Relaxed structures from a DFT study of these cases:
- (cyclopentadienyl)tris(dimethylamido)hafnium adsorbed on a full inhibitor layer of butanoic acid (bound by nPrCOOH → C4H7O2* + ½ H2; 6.1 per nm²) on bare Cu(111)
- the reaction HfCp(NMe2)3 → Hf(C5H5)(NMe2)2* + NMe2* (HfCp(NMe2)3 = (cyclopentadienyl)tris(dimethylamido)hafnium) at a full inhibitor layer of butanoic acid (bound by nPrCOOH → C4H7O2* + ½ H2; 6.1 per nm²) on bare Cu(111)
- the reaction HfCp(NMe2)3 → C11H22HfN3* + H* (by C-H scission; HfCp(NMe2)3 = (cyclopentadienyl)tris(dimethylamido)hafnium) at a full inhibitor layer of butanoic acid (bound by nPrCOOH → C4H7O2* + ½ H2; 6.1 per nm²) on bare Cu(111)
- the reaction [C4H7O2]* + HfCp(NMe2)3 → NMe2* + [C4H7O2]Hf(C5H5)(NMe2)2* (HfCp(NMe2)3 = (cyclopentadienyl)tris(dimethylamido)hafnium) at a full inhibitor layer of butanoic acid (bound by nPrCOOH → C4H7O2* + ½ H2; 6.1 per nm²) on bare Cu(111)
- (cyclopentadienyl)tris(dimethylamido)hafnium adsorbed on a full inhibitor layer of butanoic acid (bound by nPrCOOH → C4H7O2* + ½ H2; 6.1 per nm²), less one molecule per cell, on bare Cu(111)
- the reaction HfCp(NMe2)3 → C11H22HfN3* + H* (by C-H scission; HfCp(NMe2)3 = (cyclopentadienyl)tris(dimethylamido)hafnium) at a full inhibitor layer of butanoic acid (bound by nPrCOOH → C4H7O2* + ½ H2; 6.1 per nm²), less one molecule per cell, on bare Cu(111)
- the reaction HfCp(NMe2)3 → Hf(C5H5)(NMe2)2* + NMe2* (HfCp(NMe2)3 = (cyclopentadienyl)tris(dimethylamido)hafnium) at a full inhibitor layer of butanoic acid (bound by nPrCOOH → C4H7O2* + ½ H2; 6.1 per nm²), less one molecule per cell, on bare Cu(111)
- the reaction [C4H7O2]* + HfCp(NMe2)3 → NMe2* + [C4H7O2]Hf(C5H5)(NMe2)2* (HfCp(NMe2)3 = (cyclopentadienyl)tris(dimethylamido)hafnium) at a full inhibitor layer of butanoic acid (bound by nPrCOOH → C4H7O2* + ½ H2; 6.1 per nm²), less one molecule per cell, on bare Cu(111)

They can include metastable forms and reference structures, such as a clean host or a free molecule. Learned potentials proposed many of the starting structures, and made any amorphous part.

A slab (C47Cu108H86HfN3O18), relaxed in r2SCAN+rVV10 with the first 54 atoms held:
263
Lattice="13.0813 0 0 -6.5407 11.3288 0 0 0 32.5" pbc="T T F"
Cu 2.907 0 6
Cu 7.267 0 6
Cu 11.628 0 6
Cu 0.727 1.259 6
Cu 5.087 1.259 6
Cu 9.448 1.259 6
Cu -1.454 2.518 6
Cu 2.907 2.518 6
Cu 7.267 2.518 6
Cu 0.727 3.776 6
Cu 5.087 3.776 6
Cu 9.448 3.776 6
Cu -1.454 5.035 6
Cu 2.907 5.035 6
Cu 7.267 5.035 6
Cu -3.634 6.294 6
Cu 0.727 6.294 6
Cu 5.087 6.294 6
Cu -1.454 7.553 6
Cu 2.907 7.553 6
Cu 7.267 7.553 6
Cu -3.634 8.811 6
Cu 0.727 8.811 6
Cu 5.087 8.811 6
Cu -5.814 10.07 6
Cu -1.453 10.07 6
Cu 2.907 10.07 6
Cu 1.454 0 8.056
Cu 5.814 0 8.056
Cu 10.174 0 8.056
Cu -0.727 1.259 8.056
Cu 3.634 1.259 8.056
Cu 7.994 1.259 8.056
Cu 1.454 2.518 8.056
Cu 5.814 2.518 8.056
Cu 10.174 2.518 8.056
Cu -0.727 3.776 8.056
Cu 3.634 3.776 8.056
Cu 7.994 3.776 8.056
Cu -2.907 5.035 8.056
Cu 1.454 5.035 8.056
Cu 5.814 5.035 8.056
Cu -0.727 6.294 8.056
Cu 3.634 6.294 8.056
Cu 7.994 6.294 8.056
Cu -2.907 7.553 8.056
Cu 1.454 7.553 8.056
Cu 5.814 7.553 8.056
Cu -5.087 8.811 8.056
Cu -0.727 8.811 8.056
Cu 3.634 8.811 8.056
Cu -2.907 10.07 8.056
Cu 1.454 10.07 8.056
Cu 5.814 10.07 8.056
Cu 6.525 1.228 10.107
Cu 10.865 1.237 10.085
Cu 2.174 1.25 10.107
Cu 0.002 2.516 10.072
Cu 4.34 2.507 10.143
Cu 8.722 2.518 10.092
Cu 6.515 3.773 10.099
Cu 10.903 3.754 10.084
Cu -0.003 5.033 10.142
Cu 4.336 4.989 10.122
Cu 8.708 5.027 10.125
Cu -2.191 6.284 10.105
Cu 2.177 6.291 10.148
Cu 6.552 6.273 10.117
Cu 0.002 7.528 10.096
Cu 4.344 7.513 10.077
Cu 8.704 7.545 10.144
Cu -2.209 8.794 10.078
Cu 2.195 8.789 10.114
Cu 6.546 8.791 10.092
Cu 4.335 10.049 10.079
Cu -4.386 10.063 10.136
Cu 0.011 10.071 10.107
Cu -2.185 11.293 10.081
Cu 6.529 11.296 10.086
Cu 2.164 3.758 10.154
Cu 2.162 11.31 10.154
Cu 7.255 2.491 12.042
Cu 11.62 2.454 12.046
Cu 5.082 8.774 12.029
Cu 0.719 1.205 12.062
Cu 5.097 1.212 12.105
Cu 9.46 3.756 12.121
Cu -1.479 5.01 12.122
Cu 5.077 6.248 12.064
Cu -3.65 6.333 12.148
Cu -1.452 7.524 12.084
Cu 0.783 8.808 12.071
Cu -1.413 10.011 12.07
Cu -3.637 11.311 12.108
Cu 5.031 11.265 12.062
Cu 9.416 1.273 12.158
Cu 2.839 2.498 12.216
Cu 5.082 3.724 12.216
Cu 0.674 3.772 12.167
Cu 2.904 5.019 12.158
Cu 7.262 4.988 12.167
Cu 0.709 6.314 12.202
Cu 7.202 7.523 12.178
Cu 2.941 7.556 12.21
Cu -3.668 8.838 12.15
Cu 2.902 10.066 12.191
Cu 7.204 10.063 12.202
Cu 0.71 11.321 12.272
O -0.582 1.54 13.699
O 4.131 0.424 13.763
O -1.189 8.719 13.769
O 10.547 4.257 13.86
O 9.151 1.57 14.078
O 0.373 3.503 14.145
O 7.345 4.626 14.105
O 2.757 5.107 14.075
O -3.411 6.296 14.123
O 6.994 7.675 14.123
O 3.558 7.835 14.11
O -3.366 9.042 14.125
O 2.791 2.14 14.25
O 5.347 3.611 14.197
O 0.858 6.305 14.174
O 7.045 9.92 14.194
O 3.29 10.059 14.151
O 7.303 0.307 14.293
C -0.054 2.394 14.511
C -2.209 8.836 14.54
C 3.602 1.261 14.593
C -2.99 5.213 14.582
C 6.382 4.095 14.729
C 1.817 5.666 14.697
C 7.158 8.777 14.721
C 3.621 8.963 14.679
C 8.278 0.954 14.761
H 11.393 0.706 15.89
H 0.714 1.104 15.938
H 5.079 1.682 15.916
C 0.035 1.96 15.938
C 4.121 1.158 15.995
H -0.014 7.833 15.969
C -1.975 8.689 16.015
H -0.028 9.563 15.998
H -0.911 4.35 16.079
C 10.138 5.03 16.07
C 4.141 8.996 16.093
H 4.386 0.117 16.191
C 6.526 4.043 16.234
C 1.846 5.52 16.199
H 7.5 5.937 16.214
H 8.422 8.025 16.199
H 4.813 8.146 16.217
C 7.541 8.673 16.181
H 4.717 9.916 16.23
C 8.52 1.006 16.258
H 11.047 2.355 16.305
H 9.709 4.053 16.311
H 3.781 4.638 16.281
H -1.07 6.064 16.266
H -2.466 7.753 16.306
H -4.473 10.51 16.326
H 9.343 0.302 16.42
H 7.39 3.404 16.444
H 1.322 4.582 16.413
C -0.517 8.686 16.431
C 11.758 1.546 16.486
H 8.948 1.987 16.482
H 0.491 2.748 16.539
H 9.524 5.798 16.542
H 3.789 6.363 16.464
H -2.538 9.475 16.526
C -1.507 5.112 16.577
H 5.646 3.575 16.676
H 1.254 6.315 16.658
H 6.76 8.119 16.708
C 6.782 5.416 16.846
C 3.253 5.461 16.766
H 5.861 6.003 16.798
H 6.924 10.618 16.768
H 3.02 2.778 16.863
C -5.27 9.991 16.868
H 6.572 1.414 17.045
H 2.457 8.003 16.985
H 2.337 9.742 17.01
H 0.412 11.05 16.962
C 3.29 1.751 17.118
C 3.036 8.915 17.143
C 7.374 0.696 17.199
H 2.351 1.202 17.21
C -0.392 8.661 17.948
C 11.795 1.208 17.968
C -1.441 4.967 18.086
H 12.43 0.344 18.176
H 10.794 0.975 18.339
H 8.221 4.779 18.343
C 3.254 5.311 18.278
C 7.274 5.324 18.283
H 0.648 8.668 18.278
C -4.915 9.819 18.338
C 4.028 1.692 18.45
H 4.925 2.316 18.446
H -1.866 4.014 18.413
H -0.41 5.014 18.447
H -0.865 7.768 18.364
H -0.884 9.53 18.397
C 3.625 8.932 18.547
H -4.024 9.195 18.463
H -0.898 2.04 18.562
H 2.78 4.374 18.579
H -2.006 5.763 18.579
H 4.343 0.668 18.674
C 7.805 0.747 18.658
H 4.267 5.315 18.686
H 7.436 6.315 18.716
H 4.315 8.095 18.689
H 4.185 9.854 18.72
H 2.699 6.123 18.759
H -4.72 10.779 18.823
H 8.616 0.042 18.861
H 8.154 1.748 18.926
H 6.56 4.797 18.922
H 7.35 9.333 18.881
H 6.976 0.502 19.326
H 3.394 2.031 19.271
H 2.852 8.86 19.316
H 1.026 3.373 19.584
H 9.835 2.745 19.957
H 0.271 5.591 20.536
H 5.4 10.815 20.487
C 1.132 3.04 20.63
H 10.461 0.433 20.682
H 0.989 1.958 20.651
H -2.483 5.188 20.743
H 2.169 3.261 20.929
C 9.74 3.145 20.955
C 4.72 11.262 21.228
C 10.147 4.435 21.371
N 0.185 3.698 21.502
C 0.4 5.13 21.528
H 4.279 10.428 21.796
H 1.419 5.373 21.866
H -5.848 11.078 22.004
N 11.97 0.852 22.088
H 8.831 1.459 22.094
C 9.218 2.467 22.083
H -0.294 5.621 22.217
Hf -1.355 2.834 22.518
C -0.014 0.156 22.744
C 9.888 4.548 22.756
C 9.31 3.331 23.194
H 6.165 10.636 23.343
H 0.536 0.827 23.406
H -2.983 5.407 23.376
H 1.023 4.156 24.118
H 9.002 3.108 24.204
N -0.675 2.973 24.441
C 0.47 3.699 24.94
H 10.861 1.724 25.135
C 11.684 2.332 25.52
H 1.161 3.033 25.481
H 0.179 4.495 25.644
H -0.74 1.661 26.093
H 11.262 3.059 26.232

A slab (C47Cu108H86HfN3O18), relaxed in r2SCAN+rVV10 with the first 54 atoms held:
263
Lattice="13.0813 0 0 -6.5407 11.3288 0 0 0 32.5" pbc="T T F"
Cu 2.907 0 6
Cu 7.267 0 6
Cu 11.628 0 6
Cu 0.727 1.259 6
Cu 5.087 1.259 6
Cu 9.448 1.259 6
Cu -1.454 2.518 6
Cu 2.907 2.518 6
Cu 7.267 2.518 6
Cu 0.727 3.776 6
Cu 5.087 3.776 6
Cu 9.448 3.776 6
Cu -1.454 5.035 6
Cu 2.907 5.035 6
Cu 7.267 5.035 6
Cu -3.634 6.294 6
Cu 0.727 6.294 6
Cu 5.087 6.294 6
Cu -1.454 7.553 6
Cu 2.907 7.553 6
Cu 7.267 7.553 6
Cu -3.634 8.811 6
Cu 0.727 8.811 6
Cu 5.087 8.811 6
Cu -5.814 10.07 6
Cu -1.453 10.07 6
Cu 2.907 10.07 6
Cu 1.454 0 8.056
Cu 5.814 0 8.056
Cu 10.174 0 8.056
Cu -0.727 1.259 8.056
Cu 3.634 1.259 8.056
Cu 7.994 1.259 8.056
Cu 1.454 2.518 8.056
Cu 5.814 2.518 8.056
Cu 10.174 2.518 8.056
Cu -0.727 3.776 8.056
Cu 3.634 3.776 8.056
Cu 7.994 3.776 8.056
Cu -2.907 5.035 8.056
Cu 1.454 5.035 8.056
Cu 5.814 5.035 8.056
Cu -0.727 6.294 8.056
Cu 3.634 6.294 8.056
Cu 7.994 6.294 8.056
Cu -2.907 7.553 8.056
Cu 1.454 7.553 8.056
Cu 5.814 7.553 8.056
Cu -5.087 8.811 8.056
Cu -0.727 8.811 8.056
Cu 3.634 8.811 8.056
Cu -2.907 10.07 8.056
Cu 1.454 10.07 8.056
Cu 5.814 10.07 8.056
Cu 2.164 1.249 10.106
Cu 10.896 1.223 10.114
Cu 6.54 1.25 10.144
Cu 0.014 2.537 10.093
Cu 4.338 2.497 10.123
Cu 8.714 2.502 10.109
Cu 10.909 3.737 10.079
Cu 2.178 3.759 10.141
Cu 6.517 3.753 10.096
Cu 4.335 4.994 10.115
Cu 8.717 5.011 10.105
Cu -0.012 5.051 10.116
Cu -2.214 6.282 10.122
Cu 2.163 6.282 10.128
Cu 6.556 6.277 10.114
Cu -0.029 7.54 10.104
Cu 4.353 7.516 10.057
Cu -2.211 8.782 10.114
Cu 2.178 8.795 10.104
Cu 6.523 8.778 10.086
Cu -4.354 10.053 10.078
Cu 0.016 10.071 10.119
Cu 4.341 10.054 10.134
Cu -2.176 11.311 10.057
Cu 2.172 11.298 10.138
Cu 6.521 11.322 10.078
Cu 8.709 7.531 10.152
Cu 7.258 10.055 12.028
Cu 0.724 1.226 12.097
Cu 5.071 1.224 12.109
Cu 9.466 1.224 12.106
Cu -1.425 2.467 12.081
Cu 7.263 2.53 12.146
Cu 9.477 3.74 12.096
Cu 0.715 3.853 12.141
Cu -1.474 5.019 12.086
Cu 7.252 5 12.115
Cu 5.116 6.214 12.062
Cu 2.945 7.52 12.091
Cu 5.099 8.742 12.085
Cu 0.729 8.819 12.103
Cu -1.444 10.022 12.05
Cu -3.644 11.288 12.065
Cu 2.833 2.504 12.197
Cu 5.041 3.723 12.167
Cu 2.919 5.045 12.185
Cu 9.359 6.271 12.21
Cu 0.685 6.353 12.184
Cu -1.54 7.52 12.161
Cu 7.222 7.527 12.198
Cu -3.67 8.82 12.178
Cu 2.872 10.043 12.219
Cu 5.101 11.202 12.194
Cu 0.695 11.327 12.242
O 4.129 0.417 13.741
O -0.337 1.867 13.732
O 10.564 4.14 13.773
O 4.121 7.903 13.754
O 0.823 7.619 13.945
O 9.415 1.304 14.029
O 7.403 3.522 13.981
O 0.635 4.469 14.023
O 5.172 3.525 14.15
O 7.158 7.961 14.132
O -4.034 9.178 14.095
O 7.359 0.407 14.208
O 2.701 2.07 14.22
O 2.763 5.168 14.16
O -1.401 7.697 14.16
O 9.378 5.972 14.251
O 2.955 9.735 14.262
O 5.472 11.167 14.291
C 12.311 1.01 14.589
C 3.449 1.138 14.568
C 6.32 3.631 14.645
C -2.895 5.077 14.572
C -0.245 7.988 14.552
C 3.684 8.782 14.592
C 8.406 0.921 14.687
C 1.667 4.832 14.669
C 8.058 8.652 14.682
H 5.446 5.88 15.657
H 7.191 5.984 15.721
H 0.876 9.335 15.738
H -0.859 9.663 15.654
C -0.11 8.872 15.769
H 11.211 2.134 15.926
H -1.358 4.435 15.866
C -2.22 5.101 15.918
C 3.617 0.739 16.004
C 12.152 1.57 15.976
H -1.852 6.122 16.032
C 4.185 8.636 16.002
H 5.05 9.307 16.047
H -0.145 2.318 16.11
C 6.407 4.013 16.098
H 4.57 7.624 16.119
H -3.262 11.027 16.068
H 4.697 0.694 16.179
C 8.523 1.15 16.171
C 1.507 4.843 16.168
C 6.323 5.538 16.215
C -5.128 8.897 16.167
H 8.817 2.197 16.283
H -5.251 9.976 16.313
H 0.624 5.452 16.388
H 9.392 0.574 16.503
H 7.34 3.659 16.537
H 1.23 3.823 16.453
H 7.056 8.408 16.542
H 5.566 3.559 16.632
H -3.697 7.378 16.634
H -3.025 8.982 16.564
H 6.482 1.474 16.704
H 3.575 4.708 16.696
H 2.953 6.331 16.688
H 3.195 2.661 16.829
H 0.452 11.143 16.836
H 1.847 1.548 16.911
C -3.89 8.415 16.917
C 7.311 0.839 17.02
C 2.933 1.62 17.029
C 2.704 5.308 16.972
H 2.326 8.317 17.021
H 2.814 9.99 16.956
H 4.778 11.187 16.958
H 13.05 0.004 17.141
C 12.12 0.581 17.124
H 9.69 3.7 17.064
C 9.992 4.75 17.122
H 9.072 5.341 17.105
H -1.319 7.646 17.051
C -0.342 8.13 17.087
C 3.193 8.976 17.103
H 0.398 7.331 17.193
C 6.242 5.959 17.673
H 6.161 7.041 17.782
H 5.373 5.512 18.161
H 7.126 5.637 18.229
H -1.034 9.832 18.248
C -0.288 9.033 18.311
C 3.343 1.238 18.444
H -1.388 4.429 18.426
C -2.329 4.986 18.421
C -4.05 8.537 18.425
H 0.692 9.504 18.421
C 7.599 1.053 18.498
C 11.93 1.283 18.461
H 10.97 1.808 18.498
C 2.428 5.215 18.467
H -2.086 6.044 18.545
C 3.806 8.828 18.488
H 4.422 1.362 18.571
H -0.364 2.025 18.629
H 4.684 9.47 18.607
H 3.105 0.194 18.659
H 7.918 2.081 18.695
H 4.124 7.799 18.665
H -4.318 9.557 18.714
H 8.403 0.395 18.843
H 2.166 4.192 18.752
H 1.589 5.857 18.754
H 8.24 7.879 18.792
H -3.13 8.275 18.951
H 6.723 0.86 19.121
H 3.291 5.515 19.065
H 2.846 1.857 19.195
H -0.489 8.46 19.22
H 11.958 0.578 19.294
H 10.173 4.67 19.291
H 3.091 9.093 19.27
H 5.429 3.453 19.47
H 7.861 4.02 19.663
H 3.5 11.266 20.484
C 5.394 3.609 20.561
H 5.184 4.679 20.719
H 4.614 0.774 20.794
C 7.708 4.089 20.751
H 4.55 3.044 20.956
H 7.5 5.146 20.98
H 0.018 10.288 20.955
N 6.63 3.227 21.199
H 8.655 3.829 21.232
H 10.722 2.192 21.257
H 2.167 10.437 21.291
C 2.998 11.123 21.452
C 5.116 0.471 21.699
C -0.394 10.841 21.786
N 9.092 1.053 22.009
H 3.725 10.626 22.114
C 10.247 1.914 22.212
Hf 7.207 1.744 22.483
H 9.968 2.831 22.734
H 11.015 1.407 22.816
C 4.87 0.972 22.999
C 0.001 10.742 23.143
H 4.151 1.733 23.264
H 0.779 10.103 23.533
H 6.714 4.678 23.554
C 5.748 0.312 23.895
N 7.691 2.906 24.086
C 7.244 4.244 24.403
H 8.093 4.899 24.651
H 8.762 1.31 24.94
H 5.81 0.479 24.96
C 8.414 2.316 25.193
H 6.567 4.257 25.272
H 9.301 2.912 25.456
H 7.794 2.242 26.101

A slab (C43Cu108H79HfN3O16), relaxed in r2SCAN+rVV10 with the first 54 atoms held:
250
Lattice="13.0813 0 0 -6.5407 11.3288 0 0 0 32.5" pbc="T T F"
Cu 2.907 0 6
Cu 7.267 0 6
Cu 11.628 0 6
Cu 0.727 1.259 6
Cu 5.087 1.259 6
Cu 9.448 1.259 6
Cu -1.454 2.518 6
Cu 2.907 2.518 6
Cu 7.267 2.518 6
Cu 0.727 3.776 6
Cu 5.087 3.776 6
Cu 9.448 3.776 6
Cu -1.454 5.035 6
Cu 2.907 5.035 6
Cu 7.267 5.035 6
Cu -3.634 6.294 6
Cu 0.727 6.294 6
Cu 5.087 6.294 6
Cu -1.454 7.553 6
Cu 2.907 7.553 6
Cu 7.267 7.553 6
Cu -3.634 8.811 6
Cu 0.727 8.811 6
Cu 5.087 8.811 6
Cu -5.814 10.07 6
Cu -1.453 10.07 6
Cu 2.907 10.07 6
Cu 1.454 0 8.056
Cu 5.814 0 8.056
Cu 10.174 0 8.056
Cu -0.727 1.259 8.056
Cu 3.634 1.259 8.056
Cu 7.994 1.259 8.056
Cu 1.454 2.518 8.056
Cu 5.814 2.518 8.056
Cu 10.174 2.518 8.056
Cu -0.727 3.776 8.056
Cu 3.634 3.776 8.056
Cu 7.994 3.776 8.056
Cu -2.907 5.035 8.056
Cu 1.454 5.035 8.056
Cu 5.814 5.035 8.056
Cu -0.727 6.294 8.056
Cu 3.634 6.294 8.056
Cu 7.994 6.294 8.056
Cu -2.907 7.553 8.056
Cu 1.454 7.553 8.056
Cu 5.814 7.553 8.056
Cu -5.087 8.811 8.056
Cu -0.727 8.811 8.056
Cu 3.634 8.811 8.056
Cu -2.907 10.07 8.056
Cu 1.454 10.07 8.056
Cu 5.814 10.07 8.056
Cu 6.511 1.228 10.138
Cu 10.865 1.242 10.085
Cu 2.177 1.252 10.069
Cu -0.006 2.504 10.06
Cu 8.711 2.514 10.091
Cu 2.196 3.764 10.113
Cu 6.512 3.771 10.098
Cu 10.891 3.76 10.057
Cu -0.009 5.039 10.086
Cu 4.333 4.996 10.133
Cu 8.707 5.036 10.13
Cu -2.201 6.295 10.123
Cu 6.547 6.272 10.128
Cu -0.005 7.531 10.101
Cu 4.335 7.521 10.091
Cu -2.209 8.797 10.083
Cu 2.196 8.79 10.118
Cu 6.547 8.783 10.1
Cu -4.387 10.039 10.116
Cu 0.008 10.067 10.101
Cu 4.345 10.058 10.075
Cu -2.18 11.308 10.099
Cu 2.167 11.308 10.142
Cu 6.541 11.288 10.088
Cu 4.357 2.495 10.158
Cu 2.178 6.289 10.165
Cu 8.71 7.532 10.181
Cu 0.692 3.734 12.047
Cu 5.077 8.787 12.031
Cu -3.674 11.31 12.049
Cu 11.617 0.002 12.073
Cu 0.69 1.24 12.077
Cu 9.463 1.278 12.146
Cu -1.412 2.463 12.066
Cu 7.249 2.495 12.058
Cu 9.46 3.754 12.084
Cu -1.447 5.001 12.072
Cu 5.052 6.266 12.077
Cu -1.471 7.55 12.111
Cu 0.774 8.794 12.067
Cu -1.436 10.048 12.073
Cu 5.051 1.201 12.228
Cu 2.835 2.472 12.156
Cu 5.061 3.748 12.194
Cu 2.866 5 12.212
Cu 7.262 4.992 12.169
Cu -3.642 6.326 12.249
Cu 0.675 6.273 12.169
Cu 7.2 7.521 12.203
Cu -3.679 8.844 12.179
Cu 2.94 10.055 12.164
Cu 7.2 10.087 12.2
Cu 0.735 11.31 12.217
Cu 2.914 7.538 12.254
O -2.399 4.167 13.71
O -1.21 8.786 13.778
O 4.515 0.853 14.137
O 9.238 1.523 14.07
O 2.629 2.072 14.074
O 7.394 4.352 14.056
O 0.559 6.01 14.116
O 3.469 10.001 14.078
O 7.446 0.17 14.187
O 5.234 3.754 14.164
O 2.561 4.988 14.152
O 7.027 7.686 14.15
O 3.132 7.791 14.244
O -3.386 9.102 14.16
O 6.99 9.933 14.164
O -3.287 6.132 14.279
C -2.793 5.03 14.585
C -2.21 8.993 14.562
C 8.35 0.881 14.703
C 3.522 1.425 14.682
C 6.342 4.029 14.691
C 1.556 5.492 14.71
C 7.074 8.809 14.732
C 3.448 8.914 14.725
H 10.825 2.541 15.681
H -0.811 3.506 15.716
H 0.079 8.358 15.911
C -2.617 4.624 16.025
C -1.9 9.148 16.02
H -1.551 10.181 16.132
C 8.396 1.006 16.208
C 3.412 1.318 16.183
C -1.777 3.366 16.211
C 6.429 4.043 16.193
C 1.49 5.461 16.218
H 7.416 5.944 16.249
C 7.24 8.767 16.233
C 3.834 8.984 16.183
H 5.673 6.04 16.312
H -1.131 7.168 16.29
H 4.397 9.906 16.343
H 6.286 1.247 16.388
H 1.276 1.383 16.415
H 8.731 2.02 16.444
H 9.454 4.49 16.435
H 4.486 8.135 16.402
H 8.189 8.25 16.413
H 3.527 0.263 16.45
H 2.056 2.935 16.487
H 7.317 3.488 16.506
H 0.872 4.596 16.492
H 0.921 6.334 16.54
C -0.821 8.194 16.508
H 6.417 10.731 16.466
H 9.202 0.35 16.558
H 4.297 1.816 16.594
H 5.548 3.558 16.615
H 3.371 4.496 16.611
H -2.199 5.479 16.564
H 3.446 6.233 16.594
H 6.477 8.095 16.627
H -2.826 9.048 16.591
C 6.533 5.48 16.695
H 0.294 10.964 16.704
C 2.156 1.899 16.804
H 1.907 9.697 16.831
H -4.953 10.638 16.76
C 7.077 0.684 16.887
C 2.832 5.393 16.927
C 7.188 10.113 16.933
H 2.125 7.975 16.99
C 2.63 8.931 17.119
C -1.57 3.015 17.678
H -1.028 2.073 17.782
C -0.54 8.371 17.99
H 10.555 2.911 18.201
H -0.994 3.786 18.201
C 6.583 5.537 18.212
H -0.166 9.376 18.2
C 2.223 1.803 18.323
C 7.095 0.978 18.378
C 2.641 5.426 18.436
H 0.21 7.662 18.35
C 6.92 9.973 18.425
H 2.349 0.765 18.646
H 7.31 2.033 18.571
H 7.497 5.077 18.596
H 6.564 6.566 18.577
H -1.437 8.231 18.596
C 3.043 9.117 18.572
H 5.993 9.421 18.601
H 3.075 2.369 18.711
H 5.735 5.008 18.652
H 2.154 6.354 18.746
H 3.519 10.09 18.724
H 6.133 0.747 18.843
H 1.32 2.192 18.798
H 2.005 4.601 18.768
H 7.86 0.388 18.89
H -2.235 5.736 18.918
H -3.651 8.004 18.882
H 3.758 8.347 18.875
H -5.359 9.424 18.922
H -6.252 10.945 18.913
H 3.587 5.357 18.974
H 2.183 9.056 19.243
C -3.016 6.004 19.613
C -3.766 7.2 19.593
H -2.329 10.401 19.562
H -0.275 5.842 20.025
H -0.036 9.944 20.433
H -3.708 9.88 20.551
C -2.659 10.178 20.592
C 9.609 5.217 20.697
C 8.395 7.159 20.664
H 7.678 7.925 20.922
H 9.992 4.248 20.981
C 0.149 5.654 21.013
H 1.175 6.052 21.005
H 0.23 4.563 21.146
N -1.843 9.157 21.213
H -2.608 11.124 21.152
C 8.575 5.931 21.346
C -0.484 9.64 21.391
Hf -2.401 7.272 21.767
H 0.147 8.866 21.831
N -0.64 6.274 22.057
H -0.459 10.52 22.05
H 8.019 5.603 22.211
C -0.002 6.074 23.345
H 1.008 6.512 23.359
H 0.112 5.004 23.577
N -2.979 7.605 23.689
H -2.829 9.691 23.746
H 9.861 5.537 24.008
H -0.583 6.54 24.141
C -3.161 8.865 24.376
C -3.399 6.491 24.513
H -4.215 9.037 24.643
H 8.612 6.541 24.769
H -2.585 8.894 25.313
H -2.84 6.463 25.46
